Computed values

Sc3SeS2 [Cmcm] | SevenNet-l3i5 (machine-learned potential) | formation energy -1.75 eV/atom
CdSiPBi [I212121] | PET-OMat-S (machine-learned potential) | formation energy 0.10 eV/atom